Crystal, System, Functional, Remark, Result
amorphous oxide of In and Zn in the atomic ratio 1:3, "O atom (bonded to 3 In and 1 Zn; 2.27 Å from the defect) at interstitial H (charge +1; as a hydroxyl; nearest metals Zn at 2.4 Å, Zn at 2.4 Å, Zn at 2.4 Å, In at 2.5 Å and In at 2.7 Å)", DFT-r2SCAN, "not checked against measurements; a learned potential made the glass; without the cell's charged background, about 0.2 eV higher per unit of positive charge; with the core hole its sign may differ", "initial-state O 1s core-level shift (CLS) from the mean O binding energy in the defect-free film -0.25 eV; initial-state contribution to the O 1s binding energy shift, referenced to the same atom with no defect present 0.06 eV"
amorphous InGaZnO4 of low density (4.75 g/cm³), "O atom (bonded to 2 Ga and 1 Zn; 2.74 Å from the defect) at an O vacancy holding one H (charge +1; as H on metal; the missing O was bonded to 2 In and 1 Ga; nearest metals Ga at 1.9 Å, In at 2.1 Å, In at 2.5 Å, Ga at 3.3 Å and In at 3.7 Å)", DFT-r2SCAN, "not checked against measurements; a learned potential made the glass; without the cell's charged background, about 0.2 eV higher per unit of positive charge; with the core hole its sign may differ", "initial-state O 1s core-level shift (CLS) from the mean O binding energy in the defect-free film 0.43 eV; initial-state contribution to the O 1s binding energy shift, referenced to the same atom with no defect present 0.26 eV"
amorphous In-Ga-Zn-O (In:Ga:Zn = 1:1:4), "O atom (bonded to 1 Ga and 3 Zn; to 1 In, 1 Ga and 2 Zn without the defect; 3.53 Å from the defect) at interstitial H (charge +1; as a hydroxyl; nearest metals Zn at 2.3 Å, Zn at 2.4 Å, Zn at 2.4 Å, Zn at 2.6 Å and Zn at 2.7 Å)", DFT-r2SCAN, "not checked against measurements; a learned potential made the glass; includes a lasting rearrangement of the glass; without the cell's charged background, about 0.2 eV higher per unit of positive charge; with the core hole its sign may differ", "initial-state O 1s core-level shift (CLS) from the mean O binding energy in the defect-free film -0.49 eV; initial-state contribution to the O 1s binding energy shift, referenced to the same atom with no defect present -0.25 eV"
amorphous Ga2O3, "O atom (bonded to 3 Ga; 3.01 Å from the defect) at an O vacancy holding one H (charge -1; as H on metal; the missing O was bonded to 3 Ga; nearest metals Ga at 1.3 Å, Ga at 1.8 Å, Ga at 2.5 Å, Ga at 3.0 Å and Ga at 3.1 Å)", DFT-r2SCAN, "not checked against measurements; a learned potential made the glass; metals trap two of the electrons, and in HSE06 such forms are almost never as stable as charge +1; without the cell's charged background, about 0.2 eV higher per unit of positive charge; with the core hole its sign may differ", "initial-state O 1s core-level shift (CLS) from the mean O binding energy in the defect-free film 0.59 eV; initial-state contribution to the O 1s binding energy shift, referenced to the same atom with no defect present 0.16 eV"
amorphous In-Ga-Zn-O (In:Ga:Zn = 4:1:1), "O atom (bonded to 4 In; 2.07 Å from the defect) at interstitial H (charge -1; as a hydroxyl; nearest metals In at 2.4 Å, In at 2.5 Å, In at 2.8 Å, In at 2.9 Å and In at 2.9 Å)", DFT-r2SCAN, "not checked against measurements; a learned potential made the glass; it may ionize in a larger cell; metals trap two of the electrons, and in HSE06 such forms are almost never as stable as charge +1; includes a lasting rearrangement of the glass; without the cell's charged background, about 0.2 eV higher per unit of positive charge; with the core hole its sign may differ", "initial-state O 1s core-level shift (CLS) from the mean O binding energy in the defect-free film 0.04 eV; initial-state contribution to the O 1s binding energy shift, referenced to the same atom with no defect present -0.09 eV"
amorphous In-Ga-Zn-O (In:Ga:Zn = 5:1:3), "O atom (neighbours In at 2.13 Å (which has 6 O), In at 2.25 Å (5 O), In at 2.28 Å (6 O), In at 2.30 Å (6 O)), defect-free quenched configuration #2", DFT-r2SCAN, not checked against measurements; a learned potential made the glass, initial-state O 1s core-level shift (CLS) from the mean O binding energy in the defect-free film -0.39 eV
amorphous oxide of In and Ga in the atomic ratio 3:1, "O atom (bonded to 1 In and 2 Ga; 2.49 Å from the defect) at interstitial H (charge +1; as a hydroxyl; nearest metals In at 2.6 Å, In at 2.6 Å, Ga at 2.8 Å, In at 2.8 Å and In at 3.2 Å)", DFT-r2SCAN, "not checked against measurements; a learned potential made the glass; includes a lasting rearrangement of the glass; without the cell's charged background, about 0.2 eV higher per unit of positive charge; with the core hole its sign may differ", "initial-state O 1s core-level shift (CLS) from the mean O binding energy in the defect-free film -0.15 eV; initial-state contribution to the O 1s binding energy shift, referenced to the same atom with no defect present 0.31 eV"
amorphous oxide of In and Zn in the atomic ratio 2:1, "O atom (neighbours In at 2.05 Å (which has 4 O), In at 2.16 Å (6 O), In at 2.38 Å (6 O), In at 2.41 Å (6 O); 1.82 Å from the defect) at an O vacancy (charge +2; the missing O was bonded to 3 In; nearest metals In at 2.2 Å, In at 2.4 Å, In at 2.6 Å, In at 3.2 Å and Zn at 3.3 Å)", DFT-r2SCAN, "not checked against measurements; a learned potential made the glass; without the cell's charged background, about 0.2 eV higher per unit of positive charge; with the core hole its sign may differ", "initial-state O 1s core-level shift (CLS) from the mean O binding energy in the defect-free film 0.61 eV; initial-state contribution to the O 1s binding energy shift, referenced to the same atom with no defect present 0.45 eV"
amorphous oxide of In and Ga in the atomic ratio 1:5, "O atom (bonded to 2 In and 2 Ga; 3.09 Å from the defect) at an O vacancy holding one H (charge -1; as H on metal; the missing O was bonded to 1 In and 3 Ga; nearest metals Ga at 1.5 Å, Ga at 2.1 Å, Ga at 2.1 Å, In at 2.3 Å and In at 3.5 Å)", DFT-r2SCAN, "not checked against measurements; a learned potential made the glass; metals trap two of the electrons, and in HSE06 such forms are almost never as stable as charge +1; without the cell's charged background, about 0.2 eV higher per unit of positive charge; with the core hole its sign may differ", "initial-state O 1s core-level shift (CLS) from the mean O binding energy in the defect-free film -0.33 eV; initial-state contribution to the O 1s binding energy shift, referenced to the same atom with no defect present 0.11 eV"
amorphous oxide of Ga and Zn in the atomic ratio 5:1, "O atom (bonded to 3 Ga; 3.01 Å from the defect) at an O vacancy (charge 0; the missing O was bonded to 3 Ga; nearest metals Ga at 1.5 Å, Ga at 1.9 Å, Ga at 2.5 Å, Ga at 3.1 Å and Ga at 3.5 Å)", DFT-r2SCAN, not checked against measurements; a learned potential made the glass; with the core hole its sign may differ, "initial-state O 1s core-level shift (CLS) from the mean O binding energy in the defect-free film 0.07 eV; initial-state contribution to the O 1s binding energy shift, referenced to the same atom with no defect present 0.10 eV"
amorphous In-Ga-Zn-O (In:Ga:Zn = 3:1:1), "O atom (bonded to 2 In and 2 Ga; 3.76 Å from the defect) at an O vacancy holding one H (charge +1; as H on metal; the missing O was bonded to 1 In and 3 Zn; nearest metals In at 2.0 Å, Zn at 2.1 Å, Zn at 2.2 Å, Zn at 2.7 Å and Zn at 3.2 Å)", DFT-r2SCAN, "not checked against measurements; a learned potential made the glass; without the cell's charged background, about 0.2 eV higher per unit of positive charge; with the core hole its sign may differ", "initial-state O 1s core-level shift (CLS) from the mean O binding energy in the defect-free film 0.57 eV; initial-state contribution to the O 1s binding energy shift, referenced to the same atom with no defect present -0.07 eV"
amorphous In-Ga-Zn oxide (In:Ga:Zn = 10:1:1), "O atom (neighbours Ga at 1.89 Å (which has 4 O), In at 2.14 Å (5 O), In at 2.26 Å (5 O), Zn at 2.28 Å (4 O); 2.5 Å from the defect) at an O vacancy holding one H (charge +1; as H on metal; the missing O was bonded to 2 In, 1 Ga and 1 Zn; nearest metals In at 2.1 Å, Zn at 2.2 Å, In at 2.2 Å, Ga at 2.4 Å and In at 3.6 Å)", DFT-r2SCAN, "not checked against measurements; a learned potential made the glass; without the cell's charged background, about 0.2 eV higher per unit of positive charge; with the core hole its sign may differ", "initial-state O 1s core-level shift (CLS) from the mean O binding energy in the defect-free film 0.77 eV; initial-state contribution to the O 1s binding energy shift, referenced to the same atom with no defect present 0.67 eV"
amorphous In-Ga-Zn-O (In:Ga:Zn = 1:3:6), "O atom (bonded to 1 Ga and 3 Zn; 3.55 Å from the defect) at interstitial H (charge -1; as a hydroxyl; nearest metals Zn at 2.4 Å, Ga at 2.4 Å, Zn at 2.6 Å, Ga at 2.9 Å and Zn at 3.2 Å)", DFT-r2SCAN, "not checked against measurements; a learned potential made the glass; it may ionize in a larger cell; metals trap two of the electrons, and in HSE06 such forms are almost never as stable as charge +1; without the cell's charged background, about 0.2 eV higher per unit of positive charge; with the core hole its sign may differ", "initial-state O 1s core-level shift (CLS) from the mean O binding energy in the defect-free film -0.51 eV; initial-state contribution to the O 1s binding energy shift, referenced to the same atom with no defect present -0.64 eV"
amorphous In-Ga-Zn oxide (In:Ga:Zn = 1:3:2), "O atom (bonded to 3 Ga; 2.58 Å from the defect) at interstitial H (charge -1; as H on metal; nearest metals Zn at 1.6 Å, Ga at 1.8 Å, Zn at 2.8 Å, Zn at 2.9 Å and Ga at 2.9 Å)", DFT-r2SCAN, "not checked against measurements; a learned potential made the glass; usually not the lowest form at this charge; without the cell's charged background, about 0.2 eV higher per unit of positive charge; with the core hole its sign may differ", "initial-state O 1s core-level shift (CLS) from the mean O binding energy in the defect-free film 0.31 eV; initial-state contribution to the O 1s binding energy shift, referenced to the same atom with no defect present -0.20 eV"
amorphous In-Ga-Zn-O (In:Ga:Zn = 3:2:1), "O atom (bonded to 3 In and 1 Ga; 3.46 Å from the defect) at an O vacancy (charge +2; the missing O was bonded to 2 In and 2 Ga; nearest metals In at 2.2 Å, Ga at 2.2 Å, Ga at 2.3 Å, In at 2.4 Å and In at 3.0 Å)", DFT-r2SCAN, "not checked against measurements; a learned potential made the glass; includes a lasting rearrangement of the glass; without the cell's charged background, about 0.2 eV higher per unit of positive charge; with the core hole its sign may differ", "initial-state O 1s core-level shift (CLS) from the mean O binding energy in the defect-free film 0.43 eV; initial-state contribution to the O 1s binding energy shift, referenced to the same atom with no defect present 0.23 eV"
amorphous In-Ga-Zn-O (In:Ga:Zn = 3:1:2), "O atom (bonded to 2 In, 1 Ga and 1 Zn; to 1 In, 1 Ga and 1 Zn without the defect; 2.64 Å from the defect) at interstitial H (charge -1; as H on metal; nearest metals Ga at 1.6 Å, In at 2.2 Å, Zn at 3.2 Å, Zn at 3.3 Å and Zn at 3.3 Å)", DFT-r2SCAN, "not checked against measurements; a learned potential made the glass; usually not the lowest form at this charge; without the cell's charged background, about 0.2 eV higher per unit of positive charge; with the core hole its sign may differ", "initial-state O 1s core-level shift (CLS) from the mean O binding energy in the defect-free film 0.16 eV; initial-state contribution to the O 1s binding energy shift, referenced to the same atom with no defect present 0.14 eV"